Calculations on V(B)^{×} in w-boron nitride (36-atom cell, N-rich) with GGA-PBE yield a formation energy of 5.4 eV.

Calculations on O(i)^{×} in MoIr3 in Pm-3m (32-atom cell, Ir-rich) with GGA-PBEsol yield a formation energy of 2.1 eV.

With LDA, we obtain for Cu(i)^{×} in CuHfTiSb3 in Pmm2 (24-atom cell, from the pure elements) (remark: doubtful: it includes the strain energy of another functional's geometry) a formation energy of 0.6 eV.

Calculations on V(O)^{×} (next to 4 Al) in Al4SnO8 in C2/m (39-atom cell, from the pure elements) with r2SCAN+D3(BJ) yield a formation energy of 7.3 eV.

With GGA-PBE, we obtain for V(O)^{×} (site 2 of 4) in KLaTi2O6 in Cm (30-atom cell, from the pure elements) a formation energy of 4.5 eV.

With MACE-MPA-0 (machine-learned potential), we obtain for Zr(Hf)^{×} in Zr2HfSiO8 in Cmmm (48-atom cell, from the pure elements) a formation energy of 0.6 eV.

Calculations on a neutral As interstitial in zinc-blende InAs in F-43m (32-atom cell, In-rich) with MACE-MPA-0 (machine-learned potential) yield a formation energy of 2.5 eV.

With r²SCAN, we obtain for Vac(Br)^{×} (2-fold site) in BiVP2Br2 in Pm (24-atom cell, from the pure elements) (remark: doubtful: it includes the strain energy of another functional's geometry) a formation energy of 1.2 eV.